AuPtY2 (Amm2, no. 38); DFT (PBEsol); min. optical phonon freq. at Γ (imag. as negative): 73.05 cm⁻¹; electron-phonon mass enhancement parameter λ: 0.291; electron MFP at 300 K: 8.582 nm
Ga5InSb5As (P3m1, no. 156); r2SCAN meta-GGA; D_calc: 5.501 g/cc; avg. NN distance rNN: 2.624 Å; cell length a: 4.335 Å; cell parameter along the c axis: 21.28 Å; mean Sb-site bond distance (CN = 4): 2.677 Å